formula & symmetry & case & functional & static dielectric constant & measured \\
\hline
rock-salt ZnO & - & +1% equibiaxial strain in (111) & DFT (PBE) & 33.5 & unstrained ZnO (P63mc): static permittivity 9.26 \\
Al5C3N & P63/mmc & -1% uniaxial strain along [0001] & DFT (PBEsol) & 17.9 & - \\